[r²SCAN+rVV10] Pd2Te3 (Cmcm): electrons per atom (filled shells, Pd 4d) = 9.3, band centre from the valence band top (filled shells, Pd 4d) = -2.67 eV, electrons per atom (filled shells, Te 5s) = 1.8, band centre from the valence band top (filled shells, Te 5s) = -11.40 eV, electrons per atom (filled shells, Te 5p) = 4.1, band centre from the valence band top (filled shells, Te 5p) = -3.06 eV
[r²SCAN] C2InNb4Ni (P-6m2): colour CIELAB (L*) = 77, colour CIELAB (a*) = 2, colour CIELAB (b*) = -1, colour CIELAB (C*) = 2
[r²SCAN] CGe3Lu5 (P63/mcm): interband ε2 (0.5 eV) = 26, interband ε2 (0.75 eV) = 18, interband ε2 (1 eV) = 19, interband ε2 (1.25 eV) = 28, interband ε2 (1.5 eV) = 21, interband ε2 (2 eV) = 13
[r²SCAN] FIrSe2 (C2/m): elastic constant (C44) = 31.5 GPa, elastic constant (C55) = 72.1 GPa, elastic constant (C66) = 23.2 GPa, elastic constant (C15) = -19.6 GPa, elastic constant (C25) = 15.8 GPa, elastic constant (C35) = 14.3 GPa